Calculated properties

## SrZnC2N4 (space group P21/m), neutral carbon antisite on the zinc site, supercell of 32 atoms
DFT-HSE06 results
calculated largest energy gap near the Fermi level: 3.221 eV
calculated ε(lowest unoccupied) − ε(highest occupied): 3.221 eV

## TiSi2C3 (space group Cm), neutral vacancy on the titanium sublattice (site 2 of 2), supercell of 48 atoms
ωB97X results
calculated largest energy gap near the Fermi level: 5.773 eV
calculated ε(lowest unoccupied) − ε(highest occupied): 5.773 eV

## Ba2CuWO6 (space group I4/mmm), neutral vacancy on the barium sublattice, supercell of 30 atoms
r2SCAN+D3(BJ) results
remark: doubtful: the moment doesn't fit the electron count, so bands are partly filled on this k-mesh
calculated largest energy gap near the Fermi level: 1.319 eV
calculated ε(lowest unoccupied) − ε(highest occupied): 0.000 eV

## zinc-blende beryllium selenide, gold at the beryllium position, sublattice concentration 1/27
DD-PBE0 results
calculated largest energy gap near the Fermi level: 2.325 eV
largest local spin magnetic moment μ_spin: 0.213 μB
expt.: undoped BeSe (adamantine, F-43m): band gap 4.3 eV (300 K)

## Mg3Zn5S5Se3 (space group Pm), copper at the zinc position (site 4 of 5), sublattice concentration 1/10
DFT-HSE06 results
remark: doubtful: a missing or small moment may come from starting with too little spin, or none
calculated largest energy gap near the Fermi level: 2.480 eV
calculated ε(lowest unoccupied) − ε(highest occupied): 0.000 eV
cell spin magnetic moment: 0.000 μB
largest local spin magnetic moment μ_spin: 0.000 μB

## BeO (beryllia) (space group P63/m), neutral helium in an interstitial position, supercell of 36 atoms
DSH results
calculated largest energy gap near the Fermi level: 10.95 eV
calculated ε(lowest unoccupied) − ε(highest occupied): 10.95 eV
expt.: undoped BeO (P63mc): band gap 10.5 eV (300 K, average over anisotropy)

## KCuH2 (space group C2/m), silver at the copper position, sublattice concentration 1/8
WC results
calculated largest energy gap near the Fermi level: 1.172 eV
calculated ε(lowest unoccupied) − ε(highest occupied): 1.172 eV

## AlB6N7 (space group C2), In substituting for B (site 3 of 3), 1 in 24
optB88-vdW results
calculated largest energy gap near the Fermi level: 3.990 eV
calculated ε(lowest unoccupied) − ε(highest occupied): 3.990 eV

## TlTaF6 (space group Fm-3m), zirconium at the tantalum position, sublattice concentration 1/4
DFT-HSE06 results
remark: doubtful: the run may have ended in a false, metastable or unconverged electronic or spin state
calculated largest energy gap near the Fermi level: 4.297 eV
calculated ε(lowest unoccupied) − ε(highest occupied): 0.000 eV
cell spin magnetic moment: 0.307 μB
largest local spin magnetic moment μ_spin: 0.248 μB

## ζ-niobia, vanadium at the niobium position, 12.5% V-doped
DFT-HSE06 results
calculated largest energy gap near the Fermi level: 3.807 eV
calculated ε(lowest unoccupied) − ε(highest occupied): 3.807 eV
expt.: undoped Nb2O5 (phase not stated): band gap 3.48 eV

## CsMg3CdAs3 (space group Pmm2), neutral vacancy on the cadmium sublattice, supercell of 32 atoms
PBEsol+D3 results
calculated largest energy gap near the Fermi level: 1.168 eV
calculated ε(lowest unoccupied) − ε(highest occupied): 0.000 eV

## ScGeSbTe4 (space group P1), neutral vacancy on the tellurium sublattice (next to 2 Ge and 3 Sb), supercell of 28 atoms
DFT-HSE06 results
calculated largest energy gap near the Fermi level: 0.477 eV
calculated ε(lowest unoccupied) − ε(highest occupied): 0.477 eV

## Cd5ZnS3Se3 (space group Cm), neutral Cd vacancy (site 2 of 5), 24-atom cell
DFT-HSE06 results
calculated largest energy gap near the Fermi level: 1.296 eV
calculated ε(lowest unoccupied) − ε(highest occupied): 0.000 eV
largest local spin magnetic moment μ_spin: 0.379 μB

## Ga6AlCN6 (space group C2221), dopants on mutually distant sites
DFT-HSE06 results
remark: doubtful: the moment doesn't fit the electron count, so bands are partly filled on this k-mesh
calculated largest energy gap near the Fermi level: 2.571 eV
calculated ε(lowest unoccupied) − ε(highest occupied): 0.000 eV
cell spin magnetic moment: 0.667 μB
largest local spin magnetic moment μ_spin: 0.145 μB

## Mo4S5Se2Te, neutral Se vacancy (site 2 of 2) in a sheet, 36-atom cell
DFT-HSE06 results
calculated largest energy gap near the Fermi level: 1.528 eV
calculated ε(lowest unoccupied) − ε(highest occupied): 1.528 eV

## karrooite (magnesium dititanate), sodium at the magnesium position, sublattice concentration 1/6
LC-ωPBE results
remark: doubtful
calculated largest energy gap near the Fermi level: 5.689 eV
calculated ε(lowest unoccupied) − ε(highest occupied): 5.689 eV
expt.: undoped MgTi2O5 (Cmcm): band gap 3.6 eV (298 K)